crystal	space group	system	functional	result
monoclinic Al1 In1 S1 Te1	Pm	-0.5% equibiaxial strain in (001)	WC	calculated E_g 0.59 eV
orthorhombic Mo4 Nb2 Pt1 Rh1	Pmmm	-	DFT-PBEsol	bulk modulus 262 GPa